Simulation summary

Within r²SCAN ΔSCF, an O atom (of a hydroxyl; neighbours Zn at 1.93 Å (which has 4 O), Zn at 1.94 Å (4 O); H at 0.980 Å; 0.98 Å from the defect) at interstitial H (charge -1; as a hydroxyl; nearest metals Zn at 2.5 Å, Zn at 2.6 Å, Zn at 2.7 Å, In at 2.9 Å and Zn at 3.2 Å) in a-In-Zn-O (cation ratio In:Zn = 1:1) (remark: a learned potential made the glass; it may ionize in a larger cell; metals trap two of the electrons, and in HSE06 such forms are almost never as stable as charge +1; without the cell's charged background, about 0.2 eV higher per unit of positive charge) is found to have a core-level O 1s binding-energy shift (relative to its element's mean in the defect-free film) of 0.92 eV.
An O atom (bonded to 2 Zr at 1.99 to 2.18 Å and 1 La at 2.19 Å; bonded to the added La; 2.6 Å into the monoclinic ZrO2(010) from the electrode's outer plane) at La on Ti's site (0.6 Å outside the electrode's outer plane) in a stack of O-enriched TiN(001)/monoclinic ZrO2(010)/TiN(001) heterostructure (O excess of 5.5 nm⁻²) was studied in r²SCAN ΔSCF (remark: atoms' shifts narrowly missed their lab check; one small model of the interface; the shift's zero is unsure by a few tenths of an eV), where its core-level O 1s binding-energy shift (relative to the mean line 3 to 5.5 Å from the metal in the monoclinic ZrO2(010) without the defect) equals -0.71 eV.